Crystal  Space group  Functional  Calculated VBM–CBM gap [eV]
tetragonal CdAu$_{3}$  I4/mmm, tetragonal  r²SCAN  0.00